PBEsol predicts that IrCo3Ni (Imm2) ((010)-plane biaxial strain: -2%) has a density of states within about 0.4 eV of the Fermi level of 1.316 states/eV per atom, a largest spin moment on one atom of 1.601 μB, an energy relative to the unstrained cell of 11.48 meV/atom and a mean in-plane stress, positive in tension of -8.353 GPa.
r²SCAN predicts that HfScCu2Si2 (P21/m) ((100)-plane biaxial strain: -1.2%) has a density of states within about 0.4 eV of the Fermi level of 0.411 states/eV per atom, an energy relative to the unstrained cell of 4.413 meV/atom and a mean in-plane stress, positive in tension of -3.803 GPa.
PBEsol gives ZrTa2Fe3 (P4/mmm) (spins alternating (100) planes) a density of states within about 0.4 eV of the Fermi level of 0.894 states/eV per atom, a largest spin moment on one atom of 0.948 μB and an energy relative to the ferromagnetic start of 11.13 meV per Fe atom.
BEEF-vdW predicts that Mn4FeRu3Ni4Al4 (P-43m) has a density of states within about 0.4 eV of the Fermi level of 0.672 states/eV per atom, a spin polarisation near the Fermi level of 61.45 % and a largest spin moment on one atom of 3.067 μB.
HISS gives Ta6W5Nb (Immm) (-0.5% biaxial strain in the (001) plane) a density of states within about 0.4 eV of the Fermi level of 0.712 states/eV per atom, an energy relative to the unstrained cell of 0.504 meV/atom and a mean in-plane stress, positive in tension of -1.087 GPa.
PBEsol gives Mg3HfRh8 (P3m1) a density of states within about 0.4 eV of the Fermi level of 0.725 states/eV per atom.
r²SCAN gives PtNiSi2 (Pm) ((001)-plane biaxial strain: +1.6%) a density of states within about 0.4 eV of the Fermi level of 0.262 states/eV per atom, an energy relative to the unstrained cell of 6.090 meV/atom and a mean in-plane stress, positive in tension of 4.460 GPa.
optB86b-vdW gives FePd3Pt5 (Imm2) (spins ferromagnetic) a density of states within about 0.4 eV of the Fermi level of 1.078 states/eV per atom, a spin polarisation near the Fermi level of -8.52 % and a largest spin moment on one atom of 3.242 μB.
r²SCAN gives MgNi8 (I4/mmm) (FM) a density of states within about 0.4 eV of the Fermi level of 1.086 states/eV per atom, a spin polarisation near the Fermi level of -68.78 % and a largest spin moment on one atom of 0.617 μB.
HSE06+D3(BJ) predicts that PtSn2Nb2S10 (P-3m1) (at 6 GPa) has a density of states within about 0.4 eV of the Fermi level of 0.198 states/eV per atom.
r²SCAN predicts that Nb2Mn2FeAl (Cmcm) has a density of states within about 0.4 eV of the Fermi level of 0.770 states/eV per atom, a spin polarisation near the Fermi level of 28.30 % and a largest spin moment on one atom of 1.787 μB.
PBEsol predicts that Ni4CuAgIn6 (P2/m) (under uniaxial strain of +1.6% in the [100] direction) has a density of states within about 0.4 eV of the Fermi level of 0.454 states/eV per atom, an energy relative to the unstrained cell of 1.908 meV/atom and a uniaxial stress, positive in tension of 2.023 GPa.
PBEsol predicts that ZrTiIr4Cu2 (P4/mmm) ((100)-plane biaxial strain: +2%) has a density of states within about 0.4 eV of the Fermi level of 0.716 states/eV per atom, an energy relative to the unstrained cell of 10.68 meV/atom and a mean in-plane stress, positive in tension of 6.272 GPa.
LDA predicts that CrRh2S4 (Fd-3m) (remark: doubtful: the average over energy may be far from the value at the Fermi level itself, and can even change the other way) has a density of states within about 0.4 eV of the Fermi level of 0.633 states/eV per atom.
LDA predicts that WN (P63mc) ((0001)-plane biaxial strain: -0.8%) has a density of states within about 0.4 eV of the Fermi level of 0.395 states/eV per atom.
r²SCAN gives In2Al4N3Sb3 (Cm) (remark: doubtful) a density of states within about 0.4 eV of the Fermi level of 0.128 states/eV per atom.